{"formula": "alpha-aluminium oxide", "sg": "R-3c, No. 167", "case": "Fe_Al, charge +2, spin 3/2, about C3 symmetry, nucleus: Al with 6 O at 1.85 to 1.95 Å, 3.3 Å from the atom with the most spin, mean of 3 alike", "xc": "hybrid DFT (HSE06)", "remark": "the isotropic part lacks core polarization", "²⁷Al isotropic hyperfine coupling constant [MHz]": 0.61, "axial part b of the aluminum-27 hyperfine interaction (A∥ = A_iso + 2b) [MHz]": 0.72}
{"formula": "w-aluminium nitride", "case": "N_i, charge 0, spin 1/2, about Cs symmetry, nucleus: Al with 4 N at 1.84 to 1.87 Å, 1.84 Å from the atom with the most spin", "xc": "DD-PBE0 on HSE06 geometries", "remark": "the isotropic part lacks core polarization", "²⁷Al isotropic hyperfine coupling constant [MHz]": -21.8, "axial part b of the aluminum-27 hyperfine interaction (A∥ = A_iso + 2b) [MHz]": -0.68}